Computed values

Mn6Co5Rh (space group Immm) | r²SCAN | field gradient Vzz (Rh): 1.13 ×10²¹ V/m² | field gradient's asymmetry (Rh): 0.53
Ga5As2PS3 (space group Pmm2) | r²SCAN | field gradient Vzz (As): -1.99 ×10²¹ V/m² | field gradient's asymmetry (As): 0.76 | quadrupole coupling size (As): 14.9 MHz | highest NQR line (As): 8.16 MHz | field gradient Vzz (P): 0.40 ×10²¹ V/m² | field gradient's asymmetry (P): 0.23
YRh6In5 (space group Cmmm) | r²SCAN | field gradient Vzz (Y): 0.43 ×10²¹ V/m² | field gradient's asymmetry (Y): 0.78
CaY2SnN (space group P4/mmm) | r²SCAN | field gradient Vzz (Ca): -6.30 ×10²¹ V/m² | field gradient's asymmetry (Ca): 0.00 | quadrupole coupling size (Ca): 6.21 MHz | highest NQR line (Ca): 1.33 MHz | field gradient Vzz (Y): -18.7 ×10²¹ V/m² | field gradient's asymmetry (Y): 0.17
Nb2Ru3In (space group P4/mmm) | r²SCAN | field gradient Vzz (Nb): 2.87 ×10²¹ V/m² | field gradient's asymmetry (Nb): 0.00 | quadrupole coupling size (Nb): 22.2 MHz | highest NQR line (Nb): 3.70 MHz | field gradient Vzz (In): -4.59 ×10²¹ V/m² | field gradient's asymmetry (In): 0.00
Al2(AsO4)(OH)3 (space group C2/m) | r²SCAN | field gradient Vzz (As): 3.13 ×10²¹ V/m² | field gradient's asymmetry (As): 0.62 | quadrupole coupling size (As): 23.5 MHz | highest NQR line (As): 12.5 MHz
La3P2Te (space group P-3m1) | r²SCAN+rVV10 | field gradient Vzz (P): 0.55 ×10²¹ V/m² | field gradient's asymmetry (P): 0.00 | field gradient Vzz (Te): 1.36 ×10²¹ V/m² | field gradient's asymmetry (Te): 0.00
Ba3LaSb2O9 (space group P-3m1) | r²SCAN | field gradient Vzz (La): -6.19 ×10²¹ V/m² | field gradient's asymmetry (La): 0.00 | quadrupole coupling size (La): 30.8 MHz | highest NQR line (La): 6.61 MHz | field gradient Vzz (Sb): -6.35 ×10²¹ V/m² | field gradient's asymmetry (Sb): 0.00
Ti6CrGa2 (space group P-62m) | r²SCAN | field gradient Vzz (Cr): 3.80 ×10²¹ V/m² | field gradient's asymmetry (Cr): 0.10 | quadrupole coupling size (Cr): 13.8 MHz | highest NQR line (Cr): 6.91 MHz | field gradient Vzz (Ga): 10.0 ×10²¹ V/m² | field gradient's asymmetry (Ga): 0.04
Ti2AgAl3 (space group R-3m) | r²SCAN | field gradient Vzz (Al): 0.47 ×10²¹ V/m² | field gradient's asymmetry (Al): 0.64 | quadrupole coupling size (Al): 1.65 MHz | highest NQR line (Al): 0.465 MHz
CaCN2 (space group R-3m) | r²SCAN | field gradient Vzz (Ca): 2.13 ×10²¹ V/m² | field gradient's asymmetry (Ca): 0.00 | quadrupole coupling size (Ca): 2.10 MHz | highest NQR line (Ca): 0.451 MHz | field gradient Vzz (C): -4.27 ×10²¹ V/m² | field gradient's asymmetry (C): 0.00
LiPdH2F8 (space group P-1) | r²SCAN+rVV10 | field gradient Vzz (Li): -0.088 ×10²¹ V/m² | field gradient's asymmetry (Li): 0.75 | quadrupole coupling size (Li): 0.085 MHz | highest NQR line (Li): 0.047 MHz | field gradient Vzz (H): 3.64 ×10²¹ V/m² | field gradient's asymmetry (H): 0.01
Sr2NiP (space group R3m) | r²SCAN+rVV10 | field gradient Vzz (Ni): 6.73 ×10²¹ V/m² | field gradient's asymmetry (Ni): 0.00 | quadrupole coupling size (Ni): 26.4 MHz | highest NQR line (Ni): 13.2 MHz | field gradient Vzz (P): -1.17 ×10²¹ V/m² | field gradient's asymmetry (P): 0.00
CaMgCu2Si2 (space group P-3m1) | r²SCAN | field gradient Vzz (Si): 4.35 ×10²¹ V/m² | field gradient's asymmetry (Si): 0.00
Ag3In2Sn (space group Cmcm) | r²SCAN | field gradient Vzz (In): -10.3 ×10²¹ V/m² | field gradient's asymmetry (In): 0.47 | quadrupole coupling size (In): 192 MHz | highest NQR line (In): 31.4 MHz | field gradient Vzz (Sn): -10.1 ×10²¹ V/m² | field gradient's asymmetry (Sn): 0.68
LaMg6Zn4 (space group P-6m2) | r²SCAN | field gradient Vzz (La): -3.32 ×10²¹ V/m² | field gradient's asymmetry (La): 0.00 | quadrupole coupling size (La): 16.5 MHz | highest NQR line (La): 3.54 MHz
Ti2WGa (space group P4/mmm) | r²SCAN | field gradient Vzz (Ti): -0.15 ×10²¹ V/m² | field gradient's asymmetry (Ti): 0.00 | quadrupole coupling size (Ti): 0.924 MHz | highest NQR line (Ti): 0.198 MHz | field gradient Vzz (W): 23.2 ×10²¹ V/m² | field gradient's asymmetry (W): 0.00
Ba2FeS3 (space group Pnma) | r²SCAN+rVV10 | field gradient Vzz (Fe): -13.4 ×10²¹ V/m² | field gradient's asymmetry (Fe): 0.18
Ba6NiPd2 (space group C2/m) | r²SCAN+rVV10 | field gradient Vzz (Ni): -0.42 ×10²¹ V/m² | field gradient's asymmetry (Ni): 0.08 | quadrupole coupling size (Ni): 1.66 MHz | highest NQR line (Ni): 0.833 MHz | field gradient Vzz (Pd): -1.31 ×10²¹ V/m² | field gradient's asymmetry (Pd): 0.11
La5CoGe2 (space group Pbam) | r²SCAN | field gradient Vzz (Co): 14.2 ×10²¹ V/m² | field gradient's asymmetry (Co): 0.15 | quadrupole coupling size (Co): 144 MHz | highest NQR line (Co): 30.8 MHz | field gradient Vzz (Ge): 3.29 ×10²¹ V/m² | field gradient's asymmetry (Ge): 0.90
TlPbCeBr6 (space group P-31c) | r²SCAN+U | field gradient Vzz (Tl): 1.10 ×10²¹ V/m² | field gradient's asymmetry (Tl): 0.00 | field gradient Vzz (Pb): 2.47 ×10²¹ V/m² | field gradient's asymmetry (Pb): 0.00 | field gradient Vzz (Br): -11.0 ×10²¹ V/m² | field gradient's asymmetry (Br): 0.58
Nd2TeS2 (space group P-3m1) | r²SCAN+rVV10 | field gradient Vzz (Te): -2.61 ×10²¹ V/m² | field gradient's asymmetry (Te): 0.00 | field gradient Vzz (S): -0.86 ×10²¹ V/m² | field gradient's asymmetry (S): 0.00 | quadrupole coupling size (S): 1.45 MHz | highest NQR line (S): 0.724 MHz
C20H18FeO (space group P2_1) | r²SCAN+rVV10 | field gradient Vzz (Fe): 11.6 ×10²¹ V/m² | field gradient's asymmetry (Fe): 0.05 | field gradient Vzz (O): -18.9 ×10²¹ V/m² | field gradient's asymmetry (O): 0.92 | quadrupole coupling size (O): 11.7 MHz | highest NQR line (O): 3.14 MHz
Y2TiNbGe2 (space group P-4m2) | r²SCAN | field gradient Vzz (Nb): -1.83 ×10²¹ V/m² | field gradient's asymmetry (Nb): 0.00 | quadrupole coupling size (Nb): 14.1 MHz | highest NQR line (Nb): 2.35 MHz | field gradient Vzz (Ge): 0.96 ×10²¹ V/m² | field gradient's asymmetry (Ge): 0.33
Rb2LiRhH6 (space group P-3m1) | r²SCAN | field gradient Vzz (Rb): 5.18 ×10²¹ V/m² | field gradient's asymmetry (Rb): 0.00 | quadrupole coupling size (Rb): 16.7 MHz | highest NQR line (Rb): 8.36 MHz | field gradient Vzz (Li): -0.31 ×10²¹ V/m² | field gradient's asymmetry (Li): 0.00
Pt6CdSn (space group P4/mmm) | r²SCAN | field gradient Vzz (Cd): -0.28 ×10²¹ V/m² | field gradient's asymmetry (Cd): 0.00
SrAuCd (space group Pnma) | r²SCAN | field gradient Vzz (Sr): 2.97 ×10²¹ V/m² | field gradient's asymmetry (Sr): 0.31 | quadrupole coupling size (Sr): 21.9 MHz | highest NQR line (Sr): 3.63 MHz | field gradient Vzz (Cd): -4.61 ×10²¹ V/m² | field gradient's asymmetry (Cd): 0.02
Cs2ThI8 (space group C2/m) | r²SCAN+rVV10 | field gradient Vzz (Cs): -5.22 ×10²¹ V/m² | field gradient's asymmetry (Cs): 0.08 | quadrupole coupling size (Cs): 0.433 MHz | highest NQR line (Cs): 0.093 MHz | field gradient Vzz (Th): -7.23 ×10²¹ V/m² | field gradient's asymmetry (Th): 0.67
ScFeGa5 (space group P4/mmm) | r²SCAN | field gradient Vzz (Sc): -0.90 ×10²¹ V/m² | field gradient's asymmetry (Sc): 0.00 | quadrupole coupling size (Sc): 4.78 MHz | highest NQR line (Sc): 1.02 MHz | field gradient Vzz (Fe): 1.96 ×10²¹ V/m² | field gradient's asymmetry (Fe): 0.00
CdGeI4 (space group C2/m) | r²SCAN+rVV10 | field gradient Vzz (Cd): 0.26 ×10²¹ V/m² | field gradient's asymmetry (Cd): 0.22 | field gradient Vzz (Ge): 0.42 ×10²¹ V/m² | field gradient's asymmetry (Ge): 0.21 | quadrupole coupling size (Ge): 1.99 MHz | highest NQR line (Ge): 0.331 MHz
U3TiGe5 (space group P6_3/mcm) | r²SCAN | field gradient Vzz (Ti): -2.25 ×10²¹ V/m² | field gradient's asymmetry (Ti): 0.02 | quadrupole coupling size (Ti): 13.5 MHz | highest NQR line (Ti): 2.89 MHz
SrPd3Bi3 (space group P6_3/m) | r²SCAN+rVV10 | field gradient Vzz (Sr): -0.07 ×10²¹ V/m² | field gradient's asymmetry (Sr): 0.00 | quadrupole coupling size (Sr): 0.552 MHz | highest NQR line (Sr): 0.092 MHz | field gradient Vzz (Pd): 8.25 ×10²¹ V/m² | field gradient's asymmetry (Pd): 0.66